Compound & Functional & Remark & Result \\
\hline
cleavage of bromine from surface-bound MoOBr$_2$, with MoOBr and Br both staying adsorbed, on tetragonal MoSi$_2$(112) terminated by silicon & harmonic transition-state theory on r2SCAN+rVV10//rev-vdW-DF2 & the same calculation in rev-vdW-DF2 missed its lab check on barriers; no saddle, as the path falls straight to the products & log10 of the forward rate constant in s⁻¹ at 200 °C 12.0; log10 of the forward rate constant in s⁻¹ at 300 °C 12.1; log10 of the forward rate constant in s⁻¹ at 400 °C 12.1; log10 of the site-normalized backward rate constant in s⁻¹ at unit coverages, 300 °C 6.6 \\
the reaction CH3N* → CH2N* + H* on Hf/N-terminated HfN(100) & harmonic transition-state theory on rev-vdW-DF2 & this method missed its lab check on barriers; the program warned about an electronic state & log10 of the forward rate constant in s⁻¹ at 200 °C 8.3; log10 of the forward rate constant in s⁻¹ at 300 °C 9.0; log10 of the forward rate constant in s⁻¹ at 400 °C 9.5; log10 of the site-normalized backward rate constant in s⁻¹ at unit coverages, 300 °C 8.1 \\
BNB(a) → BN(a) + B(a) on the Mo(110) facet & harmonic transition-state theory on rev-vdW-DF2 & this method missed its lab check on barriers & log10 of the forward rate constant in s⁻¹ at 200 °C 0.9; log10 of the forward rate constant in s⁻¹ at 300 °C 3.0; log10 of the forward rate constant in s⁻¹ at 400 °C 4.4; log10 of the site-normalized backward rate constant in s⁻¹ at unit coverages, 300 °C 3.9 \\
the reaction Ta(CH3)3Cl2* + AlH(CH3)2* → Ta(CH3)3Cl* + AlH(CH3)2Cl* on Al-terminated Al3Ta(110) & harmonic transition-state theory on r2SCAN+rVV10//rev-vdW-DF2 & the same calculation in rev-vdW-DF2 missed its lab check on barriers; an adsorbed state has a lower form, perhaps behind a barrier; DFT didn't follow the whole path & base-10 logarithm of the per-site forward rate constant in s⁻¹ at 200 °C and unit coverages 3.5; base-10 logarithm of the per-site forward rate constant in s⁻¹ at 300 °C and unit coverages 5.1; base-10 logarithm of the per-site forward rate constant in s⁻¹ at 400 °C and unit coverages 6.2 \\